Im-3m V(110) on P63mc GaN(10-10) by r2SCAN+rVV10 => shortest distance across 1.91 Å, interface dipole 0.879 eV
TaC(100) [Fm-3m]/Pb(100) [Fm-3m] stack by r2SCAN+rVV10 => work of separation 1.05 J/m², shortest distance across 2.83 Å, contact potential -0.208 eV
tantalum molybdenum nickel boride Ta3MoNi2B4 (Pmm2) by r²SCAN => volume 10.8 Å³ per atom
protactinium nitride (Fm-3m) by r²SCAN => strain at the best match to ZnO(0001) that keeps its symmetry 6.8 %, smallest cell that fits ZnO(0001) within 2% 109 Å², strain at the best simple match to ZnO(0001) that keeps its symmetry 7.5 %, strain at the best simple match to ZnO(0001) 7.5 %
LuNbO4(110) [C2/c]/As2Te3(001) [C2/m] stack by r2SCAN+rVV10 => work of separation 0.434 J/m², shortest distance across 1.97 Å, interface dipole -0.899 eV
Er0.6Sr0.4O1.3 gate dielectric on GaN by r2SCAN with hybrid band edges (remark: a learned potential made the glass; this method failed a lab check: barrier for electrons; 4f levels left out) => electron barrier 1.44 eV
lead hafnium oxide PbHf2O6 (P42/mnm) by DD-r2SCANH with spin-orbit coupling => computed band gap 3.92 eV
Ta4N5(001) [I4/m]/NaF(100) [Fm-3m] stack by r2SCAN+rVV10 => shortest distance across 2.21 Å, interface dipole 2.25 eV
GaN(11-20) [P63mc] contacted by LaRu2(100) [Fd-3m] by r2SCAN+rVV10 with HSE06 band edges (remark: this method failed a lab check: a barrier's change between two metals on one substrate) => electron barrier 1.22 eV, hole barrier 1.98 eV
NaBr(110) [Fm-3m]/Ca3WO6(10-1) [P21/c] by r2SCAN+rVV10 with HSE06 band edges => valence offset (film less substrate) 0.200 eV, conduction offset (film less substrate) 0.918 eV
Pnma CaZrO3(001) on Pnma LaRhO3(001) by r2SCAN+rVV10 => work of separation 3.21 J/m², shortest distance across 2.07 Å, interface dipole -0.150 eV
F-43m CdTe(110) on Fm-3m PbTe(110), fit 2 by r2SCAN+rVV10 => work of separation 0.686 J/m², shortest distance across 2.86 Å, interface dipole 0.371 eV